Computed values

1. PdPtCu2 [P4/mmm]: r²SCAN reflectance (450 nm) 54 %, reflectance (550 nm) 63 %, reflectance (633 nm) 64 %, reflectance (650 nm) 65 %
2. Y2Rh5As2 [P4/mmm]: r²SCAN reflectance (450 nm) 54 %, reflectance (550 nm) 53 %, reflectance (633 nm) 66 %, reflectance (650 nm) 66 %
3. Zn5Ga3 [Cmmm]: r²SCAN reflectance (450 nm) 88 %, reflectance (550 nm) 85 %, reflectance (633 nm) 82 %, reflectance (650 nm) 82 %
4. BaPt2Sn [Pnma]: r²SCAN reflectance (450 nm) 49 %, reflectance (550 nm) 51 %, reflectance (633 nm) 55 %, reflectance (650 nm) 55 %
5. Mg4Rh5Ge [P4/mmm]: r²SCAN reflectance (450 nm) 47 %, reflectance (550 nm) 55 %, reflectance (633 nm) 56 %, reflectance (650 nm) 56 %
6. Sc5HfN4 [C2/m]: r²SCAN reflectance (450 nm) 27 %, reflectance (550 nm) 46 %, reflectance (633 nm) 50 %, reflectance (650 nm) 51 %
7. MgNi2Zn2 [P4/mbm]: r²SCAN reflectance (450 nm) 40 %, reflectance (550 nm) 57 %, reflectance (633 nm) 60 %, reflectance (650 nm) 60 %
8. Ba2PdAu3Sn4 [P-4m2]: r²SCAN reflectance (450 nm) 46 %, reflectance (550 nm) 52 %, reflectance (633 nm) 55 %, reflectance (650 nm) 56 %